Calculated properties

| compound | theory | conduction band step from the first layer to the second layer [eV] | valence band step from the second layer to the first layer [eV] | calculated Eg(first layer) [eV] | calculated Eg(second layer) [eV] |
|---|---|---|---|---|---|
| In0.8125Al0.1875P/In0.875Ga0.125P heterostructure, strained to InP (001) | HSE06+SOC | -0.243 | -0.087 | 1.676 | 1.345 |